First-principles data

- Tl2TiO5 (Pnma): DFT-r2SCAN shear modulus 56 GPa, Young's modulus E 149 GPa
- Nb3N2 (#139): DFT-r2SCAN shear modulus 111 GPa, Young's modulus E 294 GPa